Computed values

When MnCo$_{7}$ (space group Im$\bar{3}$m, no. 229) is calculated with hybrid DFT (HSE06), the total magnetic moment per atom is 2.33 μB/atom.
When CrFe6Ge6 (space group P6/mmm) is calculated with DFT (PBEsol), the total magnetic moment per atom is 0.94 μB/atom.
When EuZn (space group Pnma, no. 62) is calculated with DFT (PBEsol), the total magnetic moment per atom is 3.63 μB/atom.
We ran mBEEF on Y$_{2}$TiPd$_{6}$ (space group P6/mmm, no. 191) (on the lattice of Y2TiCu6) and found that its total magnetic moment per atom is 0.12 μB/atom.